Computed values

At the HSE level, vanadium on the boron site in boron nitride (F-43m, No. 216) (charge -1, spin 3/2, about C3v symmetry, nucleus: B with 4 N at 1.50 to 1.58 Å, 2.64 Å from the atom with the most spin, mean of 3 alike) (remark: in a test radical the isotropic part was over 25% off the all-electron value) shows a smallest-magnitude principal value of the ¹¹B hyperfine tensor of 2.59 MHz, an intermediate-magnitude principal value of the ¹¹B hyperfine tensor of 3.27 MHz, a largest-magnitude principal value of A(¹¹B) of 6.15 MHz and a core contribution to A_iso(¹¹B) of -0.21 MHz.